DFT results

| crystal | case | method | result |
|---|---|---|---|
| gaseous AgCl(CNMe)⁻ | doublet, anion of: chloro(methyl isocyanide)silver | ωB97X-D3(BJ) | Hirshfeld charge on Ag 0.12 e; Hirshfeld charge on Cl -0.57 e; Hirshfeld charge on the methyl isocyanide ligand -0.55 e; Hirshfeld spin population ρ$_{spin}$(Ag) 0.16; Hirshfeld spin population ρ$_{spin}$(Cl) 0.02; Hirshfeld spin population on the methyl isocyanide ligand 0.82 |
| gaseous Ag(Me-amd)⁻ | doublet, rearranged, anion of: (N,N'-dimethylacetamidinato)silver | ωB97X-D3(BJ) | Hirshfeld charge on Ag -0.25 e; Hirshfeld spin population ρ$_{spin}$(Ag) 0.89 |
| gaseous AgBr⁻ | doublet, anion of: silver monobromide | ωB97X-D3(BJ) | Hirshfeld charge on Ag -0.38 e; Hirshfeld charge on Br -0.62 e; Hirshfeld spin population ρ$_{spin}$(Ag) 0.92; Hirshfeld spin population ρ$_{spin}$(Br) 0.08 |
| gaseous AgCp | name: (cyclopentadienyl)silver | ωB97X-D3(BJ) | Hirshfeld charge on Ag 0.44 e; total Hirshfeld charge of the cyclopentadienyl group -0.44 e |
| gaseous Ag(C2H4) | name: (ethylene)silver | ωB97X-D3(BJ) | Hirshfeld charge on Ag -0.05 e; sum of Hirshfeld atomic charges over the ethylene ligand 0.05 e; Hirshfeld spin population ρ$_{spin}$(Ag) 0.91; Hirshfeld spin population on the ethylene ligand 0.09 |
| gaseous Ag(PF3)⁺ | singlet, cation of: (trifluorophosphine)silver | ωB97X-D3(BJ) | Hirshfeld charge on Ag 0.67 e; PF3 Hirshfeld charge 0.33 e |
| gaseous AgH⁺ | doublet, cation of: silver monohydride | ωB97X-D3(BJ) | Hirshfeld charge on Ag 0.89 e; Hirshfeld charge on H 0.11 e; Hirshfeld spin population ρ$_{spin}$(Ag) 0.50; Hirshfeld spin population ρ$_{spin}$(H) 0.50 |